DFT results

compound, symmetry, case, functional, remark, mean transverse strain [%]
UCoAl4, P-62m, +3% uniaxial strain along [0001], DFT-PBEsol, -, -0.797
SnGaPt₂Mg₄, P-6m2, +0.5% axial strain in the [1-100] direction, DFT-r2SCAN, -, -0.168
Ca₂H₃Br, P-3m1, +0.8% axial strain in the [0001] direction, DFT-HSE06, -, -0.108
Tl₂PtF₆, P-3m1, -1.5% axial strain in the [1-100] direction, DFT-r2SCAN, -, 0.612
chalcopyrite copper gallium disulfide, I-42d, -2% axial strain in the [110] direction, DFT-HSE06, -, 0.456
InBPSb, P3m1, -2.4% uniaxial strain along [1-100], DFT-r2SCAN, -, 0.460
Zn7HgSe7Te, P3m1, +2% uniaxial strain along [0001], DFT-HSE06, -, -0.496
RuCoCaGe₂, I-4m2, +1.6% axial strain in the [001] direction, DFT-r2SCAN, -, -0.421
Ti₃Y₅N₈, R-3m, -1.6% axial strain in the [1-100] direction, DFT-r2SCAN, -, 0.343
tetragonal molybdenum monoboride, -, +1% axial strain in the [001] direction, DFT-r2SCAN, -, -0.241
LiNbO2, P63/mmc, -1.5% uniaxial strain along [1-100], DFT-HSE06, -, 0.298
CdAu₃, I4/mmm, +1% axial strain in the [110] direction, DFT-r2SCAN, -, -0.410
Al₃ReZr₃Si₂, P-62m, +1% axial strain in the [0001] direction, DFT-r2SCAN, -, -0.313
delafossite CuAlO2, R-3m, -1% uniaxial strain along [0001], DFT-HSE06, -, 0.233
Al₆InP₇, R3m, +1% axial strain in the [11-20] direction, DFT-HSE06, -, -0.252
AgRuF₆, R-3, +2.4% axial strain in the [0001] direction, DFT-HSE06, doubtful: the cell may not be fully relaxed, -1.127
VPO5, P42/mbc, +1% uniaxial strain along [001], DFT-r2SCAN, -, -0.451
Zn₂HgBeSe₄, R3m, +3% axial strain in the [0001] direction, DFT-r2SCAN, -, -0.834
Al₅Ga₂P₇, R3m, -2% axial strain in the [11-20] direction, DFT-HSE06, -, 0.505
In₆P₃AsSb₂, P3m1, +2% axial strain in the [0001] direction, DFT-r2SCAN, -, -0.442
PbZrO₃ (PZO), R-3, +0.5% axial strain in the [0001] direction, DFT-r2SCAN, -, -0.044
ZrSn₂S₃Te₃, P3m1, +1.6% axial strain in the [11-20] direction, r²SCAN+rVV10, -, -0.462
MoPbF₆, P312, -1.5% axial strain in the [0001] direction, DFT-HSE06, -, 0.898
Ni₂Mo₂W, I4mm, -0.8% axial strain in the [001] direction, DFT-r2SCAN, -, 0.223
C₄Si, R3m, +2.4% axial strain in the [0001] direction, DFT-r2SCAN, -, -0.220
ordered Mg₀.₂Cd₀.₈S₀.₆Te₀.₄, R3m, +3% axial strain in the [0001] direction, DFT-HSE06, -, -0.858
Ru₂MoNb₃, P4/mmm, +0.75% axial strain in the [001] direction, DFT-r2SCAN, -, -0.221
Al₄Pd₅Y, P4/mmm, -1.5% axial strain in the [100] direction, DFT-r2SCAN, "doubtful: the k-mesh, or the interpolation on it, may be too coarse", 0.512
Be₂Cd₃Se₄Te, R3m, +2% axial strain in the [0001] direction, DFT-HSE06, -, -0.641
3R-niobium disulphide, -, +2% axial strain in the [11-20] direction, r²SCAN+D3(BJ), -, -0.469
HfN (hafnium mononitride), P6₃/mmc, -2.25% axial strain in the [0001] direction, DFT-r2SCAN, -, 0.388
BaMg2Au2, I4/mmm, +0.75% uniaxial strain along [001], DFT-r2SCAN, -, -0.246